DFT results

| Compound | Case | Theory | Remark | Reaction energy (each species adsorbed separately) [eV] |
|---|---|---|---|---|
| Rh(hexafluoroacetylacetonate)* → Rh* + hexafluoroacetylacetonate* on Rh(100) | hfac: hexafluoroacetylacetonate | r²SCAN+rVV10//rev-vdW-DF2 | this method puts whole depositions too far uphill; a bond is so stretched that an adsorbate may be little more than its pieces | -0.02 |
| CH3C(O)2CHC(CH3)O* → CH3C(O)2CHC(CH2)O* + H* on Ir(100) | - | optB88-vdW//rev-vdW-DF2 | not checked against measurements | -0.63 |